DFT results

r2SCAN+rVV10 gives Pb2SeBr2 (P-3m1) a magnetic moment per atom of 0.00 μ_B/atom.